When a (10-10)-oriented surface of wurtzite cadmium monosulfide (space group P63mc) (7.3-Å-thick slab) is calculated with PBE0@PBE, the EA is 3.84 eV. As measured, CdS (P63mc) has an electron affinity of 4.5 eV (n-type).
When a (110)-oriented surface of Li3As (trilithium arsenide) (space group Fm-3m) (6.5-Å-thick slab) is calculated with vdW-DF, the EA is 3.25 eV.